* amorphous SiO2 with 4.1 OH/nm², HfCl4 adsorbed on a full inhibitor layer of tris(dimethylamino)(methyl)silane (bound by SiMe(NMe2)3 + H* → SiC5H15N2* + C2H7N; 1.4 per nm²), less one molecule per cell,, 1.45 nm² cell: transition-state theory on HSE06-D3(BJ)//r²SCAN+rVV10 (remark: not checked against measurements; one patch of a glass that a learned potential made; the slab has a lower form; with estimated vibrations) Arrhenius E_a for molecular desorption at 250 °C 1.54 eV, log10(k_des/s⁻¹) for molecular desorption at 150 °C -0.3, log10(k_des/s⁻¹) for molecular desorption at 250 °C 3.2, log10(k_des/s⁻¹) for molecular desorption at 350 °C 5.6
* β-Si3N4(0001) slab carrying 6.0 OH and 6.0 NH surface groups per nm², (1,3-cyclohexadiene)(p-cymene)ruthenium adsorbed, 1.50 nm² cell: transition-state theory on rev-vdW-DF2//r²SCAN+rVV10 (remark: not checked against measurements; the slab has a lower form) Arrhenius E_a for molecular desorption at 250 °C 0.59 eV, log10(k_des/s⁻¹) for molecular desorption at 150 °C 11.6, log10(k_des/s⁻¹) for molecular desorption at 250 °C 12.9
* clean (110) surface of tungsten, MoCl5 adsorbed on a full inhibitor layer of methanesulfonic acid (bound by MeSO3H → CH3SO3* + ½ H2; 6.1 per nm²), less one molecule per cell,, 1.48 nm² cell: transition-state theory on optB88-vdW//r²SCAN+rVV10 (remark: not checked against measurements; with estimated vibrations) Arrhenius E_a for molecular desorption at 400 °C 2.06 eV, log10(k_des/s⁻¹) for molecular desorption at 250 °C -1.2, log10(k_des/s⁻¹) for molecular desorption at 400 °C 3.3, log10(k_des/s⁻¹) for molecular desorption at 550 °C 6.1
* amorphous HfO2 with 6.7 OH/nm², (cyclopentadienyl)tris(dimethylamido)hafnium adsorbed on a full inhibitor layer of methanethiol (bound by MeSH + OH* → CH3S* + H2O; 3.3 per nm²), 1.19 nm² cell: transition-state theory on HSE06-D3(BJ)//r²SCAN+rVV10 (remark: not checked against measurements; one patch of a glass that a learned potential made; with estimated vibrations) Arrhenius E_a for molecular desorption at 250 °C 1.11 eV, log10(k_des/s⁻¹) for molecular desorption at 150 °C 5.9, log10(k_des/s⁻¹) for molecular desorption at 250 °C 8.5, log10(k_des/s⁻¹) for molecular desorption at 350 °C 10.1
* amorphous Al2O3 with 7.2 OH per nm², (tert-butyl)phosphine adsorbed, 1.11 nm² cell: transition-state theory on r²SCAN+rVV10 (remark: not checked against measurements; one patch of a glass that a learned potential made; the slab has a lower form) Arrhenius E_a for molecular desorption at 250 °C 0.81 eV, log₁₀ of the Arrhenius prefactor for desorption of the intact molecule, in s⁻¹, at 250 °C 17.1, log10(k_des/s⁻¹) for molecular desorption at 150 °C 7.4, log10(k_des/s⁻¹) for molecular desorption at 250 °C 9.3, log10(k_des/s⁻¹) for molecular desorption at 350 °C 10.6, log10(k_des/s⁻¹) for molecular desorption at 450 °C 11.4
* bare Ru(0001), dichlorobis(cyclopentadienyl)hafnium adsorbed on a full inhibitor layer of bis(dimethylamino)dimethylsilane (bound by SiMe2(NMe2)2 → SiC6H17N2* + ½ H2; 1.9 per nm²), 1.57 nm² cell: transition-state theory on optB88-vdW//r²SCAN+rVV10 (remark: not checked against measurements; with estimated vibrations) Arrhenius E_a for molecular desorption at 250 °C 0.69 eV, log10(k_des/s⁻¹) for molecular desorption at 150 °C 9.4, log10(k_des/s⁻¹) for molecular desorption at 250 °C 11.0, log10(k_des/s⁻¹) for molecular desorption at 350 °C 12.0